Computed values

LDA predicts that the neutral point defect O_i in Al4As2GaSb3 [P1] (supercell of 40 atoms) has a calculated maximum gap around the Fermi energy of 0.569 eV and a calculated E_LUMO − E_HOMO of 0.000 eV.
HISS gives the (010) surface of Co5NiGa6 [Cmmm] (12.0 Å film) a calculated energy gap of 0.00 eV.
r²SCAN predicts that Fe substituting for Al in gamma-TiAl [P4/mmm] (1 in 16) has a cell length a of 2.808 Å, a unit-cell edge length c of 4.018 Å, an average nearest-neighbor distance at the 12-coordinate dopant site of 2.743 Å and a per-atom volume change ΔV/V0 of -1.361 %.
PBEsol gives the (11-20) surface of CaAu2AgAl2 [P-3m1] (4.4 Å film) a work function Φ of 4.14 eV.
PBEsol predicts that the point defect Ge_Si (5-fold site) in CuSi3Sr [I4mm] (1 out of 27) has a ΔE_sub of 0.07 eV.
rev-vdW-DF2 gives a 2D slab of AgGa2S5Sb [P3m1] (1L) a calculated energy gap of 0.00 eV.
r²SCAN gives LiNaTa2Te4 [C2/m] an atomic volume of 24.0 Å^3/atom.
r²SCAN gives the point defect Te_Br in BrF2Rb [P6_3/mmc] (1 out of 8) a cell length a of 4.571 Å, a unit-cell edge length c of 11.97 Å and a per-atom volume change ΔV/V0 of 0.465 %.
HSE06 gives N substituting for O (site 1 of 3) in Ca2Co3O8 [C2/m] (1 in 16) (remark: doubtful: the cell isn't fully relaxed) a ΔE_sub of 4.12 eV.
r²SCAN predicts that YNbN2 [P63/mmc] has a cell length a of 3.188 Å, a unit-cell edge length c of 11.06 Å, a density of 7.156 g/cm^3, an average nearest-neighbor distance ⟨dNN⟩ of 2.280 Å and a minimum interatomic distance of 2.256 Å.
HSE06 predicts that the (100) Co8Rh surface [I4/mmm] (t_film = 14.9 Å) (remark: doubtful: it includes the strain energy of another functional's geometry) has a surface energy γ of 2.12 J/m².
r²SCAN+D3(BJ) predicts that the point defect As_Te (next to 1 Sn, 1 Ti and 1 Zr) in SnTe8TiZr2 [P2/m] (1 out of 16) has a near-Fermi-level density of states (DOS, window half-width ≈ 0.4 eV) of 0.423 states/eV per atom.
LDA predicts that the neutral point defect V_Y (site 1 of 2) in BrH2I3Y2 [P3m1] (supercell of 32 atoms) has a calculated maximum gap around the Fermi energy of 2.584 eV and a calculated E_LUMO − E_HOMO of 0.000 eV.
PBEsol gives the point defect As_P in Cu2PS4 [I-42m] (1 out of 8) a near-Fermi-level density of states (DOS, window half-width ≈ 0.4 eV) of 0.653 states/eV per atom.
SOGGA11 gives Al4Ca5 [C2/m] a near-Fermi-level density of states (DOS, window half-width ≈ 0.4 eV) of 0.724 states/eV per atom.
BEEF-vdW predicts that the neutral point defect V_Ga (11-fold site) in Ga4Ir2Sc [R-3m] (supercell of 49 atoms) has a near-Fermi-level density of states (DOS, window half-width ≈ 0.4 eV) of 0.461 states/eV per atom.
rev-vdW-DF2 gives GeS6SnZn2 [R3] a formation energy per atom of -0.51 eV/atom.
EAM (force field) gives PdCu3Ag5 [Imm2] an atomic volume of 15.3 Å^3/atom.
TASK gives the (100) surface of Ga2PAs [Pca21] (10.2 Å film) an ionization potential of 5.20 eV.
HSE06 gives AgO8P3 [C2/m] a calculated minimum direct band gap of 5.155 eV.
r²SCAN predicts that the point defect Ge_Al (site 3 of 3) in Al3As3Ga4P4 [Cm] (1 out of 9) has a cell length a of 17.11 Å, a lattice parameter b of 3.931 Å, a unit-cell edge length c of 9.638 Å, an average nearest-neighbor distance at the 4-coordinate dopant site of 2.465 Å and a per-atom volume change ΔV/V0 of 0.319 %.
MACE-MPA-0 (machine-learned potential) predicts that AlAs3BGa [Imm2] has an atomic volume of 20.2 Å^3/atom.
HSEsol predicts that CoCu2 [P-6m2] has a calculated energy gap of 0.00 eV.
HSE06 gives AlN3Ti4 [P6_3/mmc] a formation energy per atom of -1.58 eV/atom.